m-hafnium oxide, Rh$_{\mathrm{i}}$, in its lowest form at each charge / HSE (remark: not checked against measurements) / lowest principal value of the elastic dipole (positive if it expands the crystal) (charge +1, Fermi level at the valence band top): 5.4 eV / middle principal value of the elastic dipole (positive if it expands the crystal) (charge +1, Fermi level at the valence band top): 12.2 eV / highest principal value of the elastic dipole (positive if it expands the crystal) (charge +1, Fermi level at the valence band top): 18.2 eV
wurtzite GaN in P63mc, S on N's site next to Zn on Ga's site, in its lowest form at each charge / DD-r2SCAN (remark: not checked against measurements) / lowest principal value of the elastic dipole (positive if it expands the crystal) (charge 0): 16.2 eV / middle principal value of the elastic dipole (positive if it expands the crystal) (charge 0): 17.1 eV / highest principal value of the elastic dipole (positive if it expands the crystal) (charge 0): 17.8 eV
2H-aluminum nitride, (Ca$_{\mathrm{Al}}$–Ca$_{\mathrm{Al}}$) defect complex, in its lowest form at each charge / HSE (remark: the spin is unsure; not checked against measurements) / lowest principal value of the elastic dipole (positive if it expands the crystal) (charge +1, Fermi level at the valence band top): 29.5 eV / middle principal value of the elastic dipole (positive if it expands the crystal) (charge +1, Fermi level at the valence band top): 32.6 eV / highest principal value of the elastic dipole (positive if it expands the crystal) (charge +1, Fermi level at the valence band top): 34.1 eV
α-Al2O3 in R-3c, interstitial Co, in the lowest form on its migration path / r²SCAN (remark: the supercell may bias an open shell's anisotropy; not checked against measurements) / lowest principal value of the elastic dipole (positive if it expands the crystal) (charge +3, Fermi level at the valence band top): 6.6 eV / middle principal value of the elastic dipole (positive if it expands the crystal) (charge +3, Fermi level at the valence band top): 6.6 eV / highest principal value of the elastic dipole (positive if it expands the crystal) (charge +3, Fermi level at the valence band top): 46.3 eV
4H-silicon carbide, (Ti$_{\mathrm{Si}}$–O$_{\mathrm{i}}$) defect complex, in its lowest form at each charge / DD-r2SCAN (remark: not checked against measurements) / lowest principal value of the elastic dipole (positive if it expands the crystal) (charge +1, Fermi level at the valence band top): 4.5 eV / middle principal value of the elastic dipole (positive if it expands the crystal) (charge +1, Fermi level at the valence band top): 20.3 eV / highest principal value of the elastic dipole (positive if it expands the crystal) (charge +1, Fermi level at the valence band top): 38.0 eV
beta-gallium oxide, (Li$_{\mathrm{Ga}}$–Zr$_{\mathrm{Ga}}$) defect complex, in its lowest form at each charge / DD-r2SCAN (remark: the supercell may bias an open shell's anisotropy; not checked against measurements) / lowest principal value of the elastic dipole (positive if it expands the crystal) (charge +1, Fermi level at the valence band top): 11.7 eV / middle principal value of the elastic dipole (positive if it expands the crystal) (charge +1, Fermi level at the valence band top): 13.2 eV / highest principal value of the elastic dipole (positive if it expands the crystal) (charge +1, Fermi level at the valence band top): 14.7 eV
quartz (silica) in P3$_{2}$21, (As$_{\mathrm{Si}}$–C$_{\mathrm{O}}$) defect complex, in its lowest form at each charge / HSE (remark: not checked against measurements) / lowest principal value of the elastic dipole (positive if it expands the crystal) (charge -1, Fermi level at the valence band top): -4.0 eV / middle principal value of the elastic dipole (positive if it expands the crystal) (charge -1, Fermi level at the valence band top): 4.9 eV / highest principal value of the elastic dipole (positive if it expands the crystal) (charge -1, Fermi level at the valence band top): 16.9 eV
diamond cubic silicon in Fd$\bar{3}$m, (Se$_{\mathrm{Si}}$–Cl$_{\mathrm{i}}$) defect complex, in its lowest form at each charge / HSE / lowest principal value of the elastic dipole (positive if it expands the crystal) (charge +1, Fermi level at the valence band top): 4.0 eV / middle principal value of the elastic dipole (positive if it expands the crystal) (charge +1, Fermi level at the valence band top): 6.0 eV / highest principal value of the elastic dipole (positive if it expands the crystal) (charge +1, Fermi level at the valence band top): 32.1 eV